Computed values

- SrZrN$_2$ (R$\bar{3}$m): r²SCAN r2SCAN-BTE κ$_l$ ∥ a at 300 K 4.96 W/(m·K), component of the lattice thermal conductivity tensor along b at 300 K (DFT-r2SCAN, BTE) 4.96 W/(m·K), c-axis lattice thermal conductivity at 300 K from the Boltzmann transport equation with r2SCAN 3.72 W/(m·K), phonon mean free path at 50% cumulative lattice thermal conductivity at 300 K (BTE, r2SCAN) 5.1 nm, isotopically pure average lattice thermal conductivity at 300 K (r2SCAN, BTE) 4.56 W/(m·K), four-phonon contribution to the total scattering rate of heat-carrying phonons at 300 K (BTE, r2SCAN) 24.0 %
- Ca3VN3 (Cmcm): r²SCAN r2SCAN-BTE κ$_l$ ∥ a at 300 K 6.65 W/(m·K), component of the lattice thermal conductivity tensor along b at 300 K (DFT-r2SCAN, BTE) 8.32 W/(m·K), c-axis lattice thermal conductivity at 300 K from the Boltzmann transport equation with r2SCAN 9.83 W/(m·K), phonon mean free path at 50% cumulative lattice thermal conductivity at 300 K (BTE, r2SCAN) 35.5 nm, isotopically pure average lattice thermal conductivity at 300 K (r2SCAN, BTE) 8.35 W/(m·K), four-phonon contribution to the total scattering rate of heat-carrying phonons at 300 K (BTE, r2SCAN) 10.3 %
- MgCdO$_2$ (R$\bar{3}$m): r²SCAN r2SCAN-BTE κ$_l$ ∥ a at 300 K 9.04 W/(m·K), component of the lattice thermal conductivity tensor along b at 300 K (DFT-r2SCAN, BTE) 9.04 W/(m·K), c-axis lattice thermal conductivity at 300 K from the Boltzmann transport equation with r2SCAN 8.10 W/(m·K), phonon mean free path at 50% cumulative lattice thermal conductivity at 300 K (BTE, r2SCAN) 19.8 nm, isotopically pure average lattice thermal conductivity at 300 K (r2SCAN, BTE) 8.97 W/(m·K), four-phonon contribution to the total scattering rate of heat-carrying phonons at 300 K (BTE, r2SCAN) 7.7 %
- La$_4$Ti$_3$O$_{12}$ (R$\bar{3}$): r²SCAN r2SCAN-BTE κ$_l$ ∥ a at 300 K 2.88 W/(m·K), component of the lattice thermal conductivity tensor along b at 300 K (DFT-r2SCAN, BTE) 2.88 W/(m·K), c-axis lattice thermal conductivity at 300 K from the Boltzmann transport equation with r2SCAN 2.65 W/(m·K), phonon mean free path at 50% cumulative lattice thermal conductivity at 300 K (BTE, r2SCAN) 24.0 nm, isotopically pure average lattice thermal conductivity at 300 K (r2SCAN, BTE) 2.80 W/(m·K), four-phonon contribution to the total scattering rate of heat-carrying phonons at 300 K (BTE, r2SCAN) 12.1 %
- Hg2Ge2AsP3 (C2): r²SCAN (remark: without scattering by electrons) r2SCAN-BTE κ$_l$ ∥ a at 300 K 1.97 W/(m·K), component of the lattice thermal conductivity tensor along b at 300 K (DFT-r2SCAN, BTE) 2.01 W/(m·K), c-axis lattice thermal conductivity at 300 K from the Boltzmann transport equation with r2SCAN 2.08 W/(m·K), isotopically pure average lattice thermal conductivity at 300 K (r2SCAN, BTE) 2.01 W/(m·K), highest principal lattice thermal conductivity (LTC) at 300 K from an r2SCAN phonon BTE calculation 2.09 W/(m·K)
- AgScO$_2$ (P6$_3$/mmc): r²SCAN r2SCAN-BTE κ$_l$ ∥ a at 300 K 20.81 W/(m·K), component of the lattice thermal conductivity tensor along b at 300 K (DFT-r2SCAN, BTE) 20.81 W/(m·K), c-axis lattice thermal conductivity at 300 K from the Boltzmann transport equation with r2SCAN 34.96 W/(m·K), phonon mean free path at 50% cumulative lattice thermal conductivity at 300 K (BTE, r2SCAN) 59.2 nm, isotopically pure average lattice thermal conductivity at 300 K (r2SCAN, BTE) 25.67 W/(m·K), four-phonon contribution to the total scattering rate of heat-carrying phonons at 300 K (BTE, r2SCAN) 12.7 %
- CuGeAsS (R3m): r²SCAN (remark: without scattering by electrons) r2SCAN-BTE κ$_l$ ∥ a at 300 K 15.42 W/(m·K), component of the lattice thermal conductivity tensor along b at 300 K (DFT-r2SCAN, BTE) 15.42 W/(m·K), c-axis lattice thermal conductivity at 300 K from the Boltzmann transport equation with r2SCAN 12.99 W/(m·K), isotopically pure average lattice thermal conductivity at 300 K (r2SCAN, BTE) 14.85 W/(m·K), highest principal lattice thermal conductivity (LTC) at 300 K from an r2SCAN phonon BTE calculation 15.42 W/(m·K)
- BeZnGe$_2$As$_4$ (I$\bar{4}$): r²SCAN r2SCAN-BTE κ$_l$ ∥ a at 300 K 28.92 W/(m·K), component of the lattice thermal conductivity tensor along b at 300 K (DFT-r2SCAN, BTE) 28.92 W/(m·K), c-axis lattice thermal conductivity at 300 K from the Boltzmann transport equation with r2SCAN 25.16 W/(m·K), phonon mean free path at 50% cumulative lattice thermal conductivity at 300 K (BTE, r2SCAN) 289.8 nm, isotopically pure average lattice thermal conductivity at 300 K (r2SCAN, BTE) 28.97 W/(m·K), four-phonon contribution to the total scattering rate of heat-carrying phonons at 300 K (BTE, r2SCAN) 7.8 %
- magnesium metasilicate post-perovskite (Cmcm): r²SCAN r2SCAN-BTE κ$_l$ ∥ a at 300 K 25.45 W/(m·K), component of the lattice thermal conductivity tensor along b at 300 K (DFT-r2SCAN, BTE) 9.96 W/(m·K), c-axis lattice thermal conductivity at 300 K from the Boltzmann transport equation with r2SCAN 15.89 W/(m·K), phonon mean free path at 50% cumulative lattice thermal conductivity at 300 K (BTE, r2SCAN) 12.2 nm, isotopically pure average lattice thermal conductivity at 300 K (r2SCAN, BTE) 17.43 W/(m·K), four-phonon contribution to the total scattering rate of heat-carrying phonons at 300 K (BTE, r2SCAN) 9.1 % [experiment: MgSiO3 (enstatite, Pbca): thermal conductivity 4.47 W/(m K) (293 K), thermal conductivity 4.34 W/(m K) (293 K)]
- wolframite-type scandium orthotantalate: r²SCAN r2SCAN-BTE κ$_l$ ∥ a at 300 K 9.72 W/(m·K), component of the lattice thermal conductivity tensor along b at 300 K (DFT-r2SCAN, BTE) 6.74 W/(m·K), c-axis lattice thermal conductivity at 300 K from the Boltzmann transport equation with r2SCAN 11.86 W/(m·K), phonon mean free path at 50% cumulative lattice thermal conductivity at 300 K (BTE, r2SCAN) 41.7 nm, isotopically pure average lattice thermal conductivity at 300 K (r2SCAN, BTE) 9.45 W/(m·K), four-phonon contribution to the total scattering rate of heat-carrying phonons at 300 K (BTE, r2SCAN) 3.3 %
- K$_2$AuP (Cmcm): r²SCAN r2SCAN-BTE κ$_l$ ∥ a at 300 K 1.32 W/(m·K), component of the lattice thermal conductivity tensor along b at 300 K (DFT-r2SCAN, BTE) 1.08 W/(m·K), c-axis lattice thermal conductivity at 300 K from the Boltzmann transport equation with r2SCAN 1.03 W/(m·K), phonon mean free path at 50% cumulative lattice thermal conductivity at 300 K (BTE, r2SCAN) 8.3 nm, isotopically pure average lattice thermal conductivity at 300 K (r2SCAN, BTE) 1.14 W/(m·K), four-phonon contribution to the total scattering rate of heat-carrying phonons at 300 K (BTE, r2SCAN) 15.1 %
- In2SnSe (I-42d): r2SCAN+rVV10 (remark: without scattering by electrons) r2SCAN-BTE κ$_l$ ∥ a at 300 K 4.07 W/(m·K), component of the lattice thermal conductivity tensor along b at 300 K (DFT-r2SCAN, BTE) 4.07 W/(m·K), c-axis lattice thermal conductivity at 300 K from the Boltzmann transport equation with r2SCAN 3.72 W/(m·K), isotopically pure average lattice thermal conductivity at 300 K (r2SCAN, BTE) 3.98 W/(m·K), highest principal lattice thermal conductivity (LTC) at 300 K from an r2SCAN phonon BTE calculation 4.07 W/(m·K)